Computed values

r2SCAN meta-GGA gives the Au-In-Ga compound Au₈In₃Ga₂ in C2/m a DOS at the Fermi level (SOC included) of 0.31 per eV per atom.